* Mo2W5 (#139), (001) in-plane biaxial strain of +2.4%, no out-of-plane cell relaxation: DFT-PBE mean distance to the nearest neighbour 2.796 Å, shortest distance from W to its first shell of neighbours 2.795 Å, longest distance from W to its first shell of neighbours 2.800 Å
* ditantalum pentoxide (#59), +1.5% [010] uniaxial strain, lateral dimensions fixed: DFT-PBE mean distance to the nearest neighbour 1.937 Å, shortest distance from Ta to its first shell of neighbours 1.901 Å, longest distance from Ta to its first shell of neighbours 2.259 Å